First-principles data

DFT-r2SCAN predicts that the neutral V<sub>Al</sub> defect (site 2 of 3) in monoclinic Al<sub>3</sub>Ga<sub>2</sub>BAs<sub>6</sub> (#6) (24-atom supercell, referenced to the pure elements) has a defect formation energy of 3.69 eV.

PET-OMAD-S (machine-learned potential) gives the neutral V<sub>Ga</sub> defect (site 1 of 3) in monoclinic Ga<sub>7</sub>Ag<sub>2</sub>Sr<sub>3</sub> (#12) (36-atom supercell, referenced to the pure elements) a defect formation energy of 1.33 eV.